Computed values

Task: estimate the transition-state theory on r2SCAN+rVV10 result for the reaction Si3H8(g) → Si2H5* + SiH3* (dissociative adsorption; the two halves go to facing atoms of two dimer rows) at whichever two nearby dimer atoms give the lowest path (bare Si and bare Si) on clean Si(001)-2×1 (2.36 nm² cell) (remark: this method missed its lab check on barriers; a lower path may exist; a state with two lone dangling bonds may have a lower, spin-polarized form; its electronic state is in doubt).
Answer: common logarithm of the rate constant in s⁻¹ for the adsorbed reactant to cross the barrier at 800 °C 8.0 and common logarithm of the rate constant in s⁻¹ for the adsorbed reactant to cross the barrier at 1000 °C 8.8

Task: estimate the transition-state theory on HSE06-D3(BJ)//r2SCAN+rVV10 result for the etch step (*O)3Si(OH) + HF(g) + MeOH(g) → (*O)3SiF + CH3OH(g) + H2O(g) (HF replacing OH, with MeOH as the proton's relay) on OH-terminated α-cristobalite SiO<sub>2</sub>(101) (4.9 single silanols/nm²) (1.63 nm² slab cell) (remark: r2SCAN+rVV10 missed its lab check on barriers; the products lie above the transition state).
Answer: lg(k/s⁻¹) at 25 °C, reactant already adsorbed -5.1, lg(k/s⁻¹) at 250 °C, reactant already adsorbed 2.1 and lg(k/s⁻¹) at 600 °C, reactant already adsorbed 5.9

Q: What does transition-state theory on r2SCAN+rVV10 give for the reaction SiHCl3(g) → SiCl3* + H* (dissociative adsorption; SiCl3 goes to the Ge atom and H to the Si atom) at the two atoms of one dimer (bare Si and bare Ge) on clean Si(001)-(2×1) (in-plane supercell area 2.36 nm²) (remark: this method missed its lab check on barriers)?
A: The common logarithm of the rate constant in s⁻¹ for the adsorbed reactant to cross the barrier at 800 °C is 10.1 and the common logarithm of the rate constant in s⁻¹ for the adsorbed reactant to cross the barrier at 1000 °C is 10.3.

Q: What does transition-state theory on ωB97M-V//r2SCAN+rVV10 give for the reaction O-H* + O-GaMe2* → (O)2GaMe* + CH4 (later ligand exchange; following O-H* + GaMe3 → O-GaMe2* + CH4; the grafted Ga is bonded to two O of the surface) on OH-covered a-InGaZnO<sub>4</sub> with 6.9 OH nm⁻² (in-plane supercell area 1.16 nm²) (remark: r2SCAN+rVV10 missed its lab check on barriers; one patch of a glass that a learned potential made; other bonds change too)?
A: The log k (base 10, s⁻¹), 100 °C is -5.2, the log k (base 10, s⁻¹), 200 °C is -1.4, the log k (base 10, s⁻¹), 300 °C is 1.1 and the log k (base 10, s⁻¹), 400 °C is 2.8.

Task: estimate the transition-state theory on HSE06-D3(BJ)//r2SCAN+rVV10 result for the reaction Ge-H* + Hf(NMe2)4 → Ge-Hf(NMe2)3* + HNMe2 (ligand exchange on a hydrogen-ended surface) on H-saturated Ge(100)-(2×1) dimer surface, one H per dimer atom (in-plane supercell area 1.28 nm²) (remark: not checked against measurements).
Answer: common logarithm of the rate constant in s⁻¹ for the adsorbed reactant to cross the barrier at 100 °C 8.7, common logarithm of the rate constant in s⁻¹ for the adsorbed reactant to cross the barrier at 200 °C 9.6, common logarithm of the rate constant in s⁻¹ for the adsorbed reactant to cross the barrier at 300 °C 10.1 and common logarithm of the rate constant in s⁻¹ for the adsorbed reactant to cross the barrier at 400 °C 10.5

Task: estimate the transition-state theory on ωB97M-V//r2SCAN+rVV10 result for the reaction O-H* + O-ZnEt* → (O)2Zn* + C2H6 (later ligand exchange; following O-H* + ZnEt2 → O-ZnEt* + C2H6; the grafted Zn is bonded to one O and one OH of the surface) on hydroxylated wurtzite ZnO(0001) with 5.6 bridging OH/nm² (in-plane supercell area 1.08 nm²) (remark: r2SCAN+rVV10 missed its lab check on barriers; may be largely strain; the polar slab has an unscreened field).
Answer: log k (base 10, s⁻¹), 100 °C -9.6, log k (base 10, s⁻¹), 200 °C -5.0, log k (base 10, s⁻¹), 300 °C -2.1 and log k (base 10, s⁻¹), 400 °C 0.0

Q: What does transition-state theory on RPBE//r2SCAN+rVV10 give for the reaction SiH2Cl* → SiH2* + Cl* (further dissociation; following SiH2Cl2 → SiH2Cl* + Cl*; the grafted Si is bonded to three Cu of the surface) on bare Cu(111) facet (in-plane supercell area 0.88 nm²) (remark: not checked against measurements)?
A: The log k (base 10, s⁻¹), 100 °C is 5.5, the log k (base 10, s⁻¹), 200 °C is 6.9, the log k (base 10, s⁻¹), 300 °C is 7.9 and the log k (base 10, s⁻¹), 400 °C is 8.6.

Task: estimate the transition-state theory on rev-vdW-DF2//r2SCAN+rVV10 result for the etch step *NbO + *Cl → NbOCl(g) (the Nb is an adatom, and takes Cl from the terrace) on (110) surface of niobium carrying 4.9 Cl per nm² on the terrace (1.23 nm² slab cell) (remark: not checked against measurements; its electronic state is in doubt; the products lie above the transition state; the saddle may be that of another motion).
Answer: base-10 logarithm of the rate constant over the barrier, in s⁻¹, at 25 °C 6.8, base-10 logarithm of the rate constant over the barrier, in s⁻¹, at 250 °C 9.4 and base-10 logarithm of the rate constant over the barrier, in s⁻¹, at 600 °C 10.8

Task: estimate the transition-state theory on r2SCAN+rVV10 result for the reaction F* + H* → HF(g) (recombinative desorption) at an atom of a step's edge and a top atom bonded to it (Si-F and C-H) on 4H-SiC(000-1) with bilayer-height steps and H termination away from the reaction site (in-plane supercell area 2.62 nm²) (remark: this method missed its lab check on barriers; the products lie above the transition state; the saddle may be that of another motion).
Answer: log k (base 10, s⁻¹), 1100 °C -0.7, log k (base 10, s⁻¹), 1350 °C 1.7 and log k (base 10, s⁻¹), 1600 °C 3.4